Calculated properties

compound	symmetry	theory	result
Cu2GaBSe4	No. 82	HSE06 hybrid DFT	volume 19.5 Å³/atom
MgBe2ZnSe3S	No. 8	PET-OMat-S (machine-learned potential)	bulk modulus 63 GPa